Calculated properties

r2SCAN on HSE06 geometries predicts that a pair made of the hydrogen interstitial and an oxygen-site vacancy (Hᵢ–V_O) in sinoite (Si₂N₂O) (charge -2, spin 1/2, about C1 symmetry, nucleus: Si with 1 O at 1.64 Å and 3 N at 1.70 to 1.74 Å, 4.66 Å from the atom with the most spin) (remark: the isotropic part lacks core polarization) has an isotropic ²⁹Si hyperfine parameter A_iso of -29.1 MHz and an anisotropic HF interaction constant b for ²⁹Si (defined by A∥ = a + 2b) of -1.95 MHz.